Computed values

reaction Ir(MeCp)(chd)* → Ir(cyclo[CH2CHCHCHCHCH])(MeCp)* + H* on Ir(111) precovered with 7.4 O per nm², 1.61 nm² cell, chd: 1,3-cyclohexadiene by harmonic transition-state theory on rev-vdW-DF2 (remark: this method missed its lab check on clean surfaces' barriers; an adsorbed state may be short-lived; may be too fast, as any rise to the separated fragments isn't counted) -> log10 k_fwd (s⁻¹) at 200 °C 10.6, log10 k_fwd (s⁻¹) at 300 °C 11.1, log10 k_fwd (s⁻¹) at 400 °C 11.4
4H-SiC (P63mc), B on C's site, in its lowest form at each charge by r²SCAN (remark: not checked against measurements) -> relaxation volume for q = -1, EF at the VBM 5.2 Å^3, charge-state -1 relaxation volume, Fermi level pinned to the conduction band edge 4.9 Å^3, dΔE_f/dε for (001) in-plane biaxial strain (positive in tension), q = -1, εF = 0 at the VBM -102 meV/%, strain coefficient of the formation energy for uniaxial stress along [100], tension positive, charge state q = -1, EF = VBM -41 meV/%